First-principles data

Task: estimate the DFT-r2SCAN result for GaPtTi (Cm).
Answer: energy above hull 22 meV/atom, cohesive energy 5.29 eV/atom, density 10.18 g/cm³ and formation energy with spin-orbit coupling -0.885 eV/atom